First-principles data

We ran PBE0-D3(BJ) on r²SCAN+rVV10 geometries on the reaction Mg-O + NH3 → Mg-NH2 + H-O of one molecule with one Mg-O bond in CaMgSi2O6 (amorphous) (at one 2.01 Å bond picked for a low transition state, with the attacked Mg bonded to 4 O, and the leaving O to 1 Si, 2 Mg and 1 Ca at angles of 87°, 113° and 126° to the bond) (remark: a learned potential made the glass) and found that its calculated Γ-point band gap of the cell before the molecule is introduced is 6.59 eV, its calculated Γ-point band gap of the supercell in the pre-reaction complex is 6.60 eV, its calculated Γ-point band gap of the cell at the transition state is 6.16 eV and its calculated Γ-point band gap of the product supercell is 5.43 eV.
When the reaction Se-Se + CH3OH → Se-OCH3 + H-Se of one molecule with one Se-Se bond in GeSe2 (amorphous) (at one 2.34 Å bond picked as typical, with the attacked Se bonded to 1 Se and 1 Ge, and the leaving Se to 1 Se and 1 Ge at an angle of 98° to the bond) is calculated with PBE0-D3(BJ) on r²SCAN+rVV10 geometries (remark: a learned potential made the glass), the calculated Γ-point band gap of the cell before the molecule is introduced is 2.58 eV, the calculated Γ-point band gap of the supercell in the pre-reaction complex is 2.58 eV, the calculated Γ-point band gap of the cell at the transition state is 2.48 eV and the calculated Γ-point band gap of the product supercell is 2.60 eV.
We ran PBE0-D3(BJ) on r²SCAN+rVV10 geometries on the reaction Si-H + HCl → Si-Cl + H2 of one molecule with one Si-H bond in amorphous SiCN:H with a hydrogen content of 21 at.% (simulation cell Si46N32C26H28) (at one 1.49 Å bond picked for a low transition state and for a low product, with the attacked Si bonded to 1 H, 2 N and 1 C, and the leaving H to 1 Si) (remark: the glass is a bond-switching model; this glass's gap and easiest reactions may be those of defects) and found that its calculated Γ-point band gap of the cell before the molecule is introduced is 4.65 eV, its calculated Γ-point band gap of the supercell in the pre-reaction complex is 4.65 eV, its calculated Γ-point band gap of the cell at the transition state is 4.60 eV and its calculated Γ-point band gap of the product supercell is 4.63 eV.
We ran PBE0-D3(BJ) on r²SCAN+rVV10 geometries on the reaction Si-O + NH3 → Si-NH2 + H-O of one molecule with one Si-O bond in densified glassy SiO2 (at one 1.62 Å bond picked as typical, with the attacked Si bonded to 4 O, and the leaving O to 2 Si at an angle of 125° to the bond) (remark: the glass is a bond-switching model) and found that its calculated Γ-point band gap of the cell before the molecule is introduced is 8.25 eV, its calculated Γ-point band gap of the supercell in the pre-reaction complex is 7.48 eV and its calculated Γ-point band gap of the product supercell is 7.53 eV.
We ran r²SCAN+rVV10 on the reaction Ge-S + H2S → Ge-SH + H-S of one molecule with one Ge-S bond in amorphous GeS2 (at one 2.14 Å bond picked for a low transition state, with the attacked Ge bonded to 3 S, and the leaving S to 2 Ge at an angle of 100° to the bond) (remark: a learned potential made the glass) and found that its calculated Γ-point band gap of the cell before the molecule is introduced is 1.50 eV and its calculated Γ-point band gap of the supercell in the pre-reaction complex is 1.74 eV.